Calculated properties

compound; space group; case; theory; magnetization M [μB per atom]
TaV3O8; R-3; -; TM; 0.33
Fe8Al2Si; C2/m; ferromagnetic order; DFT (PBEsol); 0.98